Calculated properties

Within r²SCAN, rhombohedral BaCa₂Cu₂Ge₂ (space group R3̄m, #166) is found to have a N(EF) of 0.23 per eV per atom.
tetragonal TiFe₃Ni₁₂ (space group P4/mmm, #123) was studied in r²SCAN, where its N(EF) equals 0.59 per eV per atom.
orthorhombic V₁₂NiSi₃ (space group Pmmm, #47) was studied in r²SCAN, where its N(EF) equals 1.05 per eV per atom.
Within r²SCAN, rhombohedral Au₆Zn₇ (space group R3̄m, #166) is found to have a N(EF) of 0.24 per eV per atom.
Within r²SCAN, tetragonal Sc₆InGa (space group P4/mmm, #123) is found to have a N(EF) of 0.63 per eV per atom.
cubic Ti₂MnFe (space group Fm3̄m, #225) was studied in r²SCAN, where its N(EF) equals 1.01 per eV per atom.
orthorhombic LaYNi₁₀ (space group Pmmm, #47) was studied in r²SCAN, where its N(EF) equals 0.70 per eV per atom.
Within r2SCAN+U, triclinic Cs₃KPu₂Br₉ (space group P1̄, #2) is found to have a N(EF) of 0.47 per eV per atom.